Computed values

When ordered Hf0.5Ti2.5N2 (C2/m, #12) is calculated with r2SCAN, the atomic volume is 12 Å^3/atom.
We ran r2SCAN+U on Mg4VO5 (P-3m1, #164) and found that its site magnetic moment (max.) is 2.19 Bohr magnetons, its μ_0M_s is 0.00 T and its ferromagnetic stabilization energy relative to the lowest competing magnetic order is -311 meV per magnetic atom.
When CuZn2AlTe4 (I-4) is calculated with r2SCAN, the atomic volume is 28 Å^3/atom.
When sodium hydride (P63/mmc, #194) is calculated with r2SCAN, the shear modulus G is 18 GPa and the Young's modulus (Y) is 43 GPa.